ZnMnFe₄O₈ (F4̄3m, No. 216); DFT (r²SCAN); Eg (r2SCAN starting point of G0W0): 0.46 eV
VF₄ (P2₁/c, No. 14), start: r²SCAN; DFT (r²SCAN); Eg (r2SCAN starting point of G0W0): 1.57 eV
MnB₂O₄ (C2/c, No. 15), start: r²SCAN; DFT (r²SCAN); Eg (r2SCAN starting point of G0W0): 3.62 eV
tetragonal spinel MnV₂O₄ (I4₁/a, No. 88), start: r²SCAN; DFT (r²SCAN); Eg (r2SCAN starting point of G0W0): 0.60 eV
CdNi2O3 (P-3m1), start: r²SCAN; DFT (r²SCAN); Eg (r2SCAN starting point of G0W0): 0.79 eV
calcite-type FeBO3 (R-3c), start: r²SCAN; DFT (r²SCAN); Eg (r2SCAN starting point of G0W0): 1.75 eV
Cr₃VO₆ (R3, No. 146), start: r²SCAN; DFT (r²SCAN); Eg (r2SCAN starting point of G0W0): 0.70 eV
CdMn₃O₄ (R3̄m, No. 166), start: r²SCAN; DFT (r²SCAN); Eg (r2SCAN starting point of G0W0): 0.39 eV
Ba2CrRuO6 (Fm-3m), start: r²SCAN; DFT (r²SCAN); Eg (r2SCAN starting point of G0W0): 0.94 eV
Li₂CrVO₄ (P2/m, No. 10), start: r²SCAN; DFT (r²SCAN); Eg (r2SCAN starting point of G0W0): 0.48 eV
RbPdCrF6 (F-43m), start: r²SCAN; DFT (r²SCAN); Eg (r2SCAN starting point of G0W0): 1.28 eV
FePdF5 (P-1), start: r²SCAN; DFT (r²SCAN); Eg (r2SCAN starting point of G0W0): 1.97 eV
PdGeTeO₆ (P312, No. 149), start: r²SCAN; DFT (r²SCAN); Eg (r2SCAN starting point of G0W0): 1.84 eV
CrTaO₄ (Cmmm, No. 65), start: r²SCAN; DFT (r²SCAN); Eg (r2SCAN starting point of G0W0): 1.01 eV
alpha-FeSO₄ (Cmcm, No. 63), start: r²SCAN; DFT (r²SCAN); Eg (r2SCAN starting point of G0W0): 1.03 eV
gamma-FeO(OH) (Cmc2₁, No. 36); DFT (r²SCAN); Eg (r2SCAN starting point of G0W0): 1.31 eV